Crystal; Space group; Method; Result
C14H16CdCl4N2; #14; r2SCAN+SOC; "spin splitting ΔE_VB 0.00 meV; linear-in-k valence-band spin-splitting parameter 0.00 eV Å; conduction band spin-splitting energy 0.00 meV; CB spin-splitting coefficient α 0.00 eV Å"
CuAl5Se8; #5; r2SCAN+SOC; "spin splitting ΔE_VB 0.00 meV; linear-in-k valence-band spin-splitting parameter 0.07 eV Å; conduction band spin-splitting energy 0.00 meV; CB spin-splitting coefficient α 0.10 eV Å"
CsAgPaS3; #63; r2SCAN+rVV10; "Cs 5p PDOS per atom integrated over occupied states 6.0; VBM-referenced center of mass of the occupied Cs 5p partial DOS -9.35 eV; Ag 4d PDOS per atom integrated over occupied states 9.7; VBM-referenced center of mass of the occupied Ag 4d partial DOS -5.09 eV; Pa 6d PDOS per atom integrated over occupied states 2.4; Pa 5f PDOS per atom integrated over occupied states 1.9"
Ag4TeS5; I4/m; r2SCAN; bulk modulus B_0 73 GPa
Sc4Ir3Ag; #123; r2SCAN; "interband ε_2 at 3 eV 7.9; interband ε_2 at 5 eV 15"
YbCd2Sb2; #164; r2SCAN+rVV10; "average Bader charge of Yb 1.40 e; average Bader charge of Cd 0.34 e; average Bader charge of Sb -1.04 e"
RbPbClF2; Cmcm; r2SCAN shifted to the HSE06 gap; "index of refraction for a-polarized light (589 nm) 1.75; refractive index n along [010] at λ = 589 nm 1.75; n_c(589 nm) 1.77"
CaZrRh2; P4/mmm; r2SCAN; E_form -0.7 eV/atom
AgSnGe2Se4; #42; r2SCAN; "occupied Ge 4s band centre relative to E_F -7.25 eV; Ge 4p PDOS per atom integrated over occupied states 2.0; Se 4p PDOS per atom integrated over occupied states 4.5; occupied Se 4p band centre relative to E_F -3.30 eV"
Ca3TaO6; R-3; r2SCAN; net magnetization 0.1 μB per atom
CaLa2ThN4; I4/mmm; r2SCAN shifted to the HSE06 gap+SOC; "refractive index in the long-wavelength limit 2.69; electronic contribution to the dielectric constant 7.25; RI at 589 nm 3.01; long-wavelength birefringence 0.030; refractive-index anisotropy at 589 nm 0.027; photon energy at which the direct absorption coefficient reaches 1 μm⁻¹ 1.62 eV"
CeEuAu2; P21/m; r2SCAN; "Eu-site V_zz 7.54 ×10²¹ V/m²; Eu quadrupolar asymmetry parameter η_Q 0.82; Eu NQCC (absolute value) 165 MHz; highest zero-field quadrupole resonance frequency of the Eu nuclei 44.8 MHz"